At the DD-PBE0 on HSE06 geometries level, Be on In's site in bixbyite In2O3 [Ia-3] (charge +1, spin 1, on the In site with 6 O at a mean 2.19 Å, about C1 symmetry) (remark: a lower, rearranged state exists) shows a net spin on all the Be atoms of -0.01 electrons, a net spin on all the In atoms of -0.05 electrons and a net spin on all the O atoms of 2.05 electrons.
According to DD-PBE0 on HSE06 geometries, Be on Si's site in 4H-SiC [P63mc] (4H polytype, charge 0, spin 1, on the hexagonal site of Si, about Cs symmetry) has a net spin on all the Be atoms of 0.12 electrons, a net spin on all the C atoms of 1.78 electrons and a net spin on all the Si atoms of 0.10 electrons.
According to r2SCAN on HSE06 geometries, a Fe atom occupying a Ga lattice site neighboring a Be atom occupying a Ga lattice site (Fe_Ga–Be_Ga) in monoclinic Ga2O3 (defect charge -1, S = 5/2, Ga positions (4 × O, d_avg = 1.84 Å) and (6 × O, d_avg = 2.00 Å), ~C1 point symmetry) has a net spin on all the Be atoms of 0.01 electrons, a net spin on all the Fe atoms of 4.18 electrons, a net spin on all the Ga atoms of 0.03 electrons and a net spin on all the O atoms of 0.78 electrons.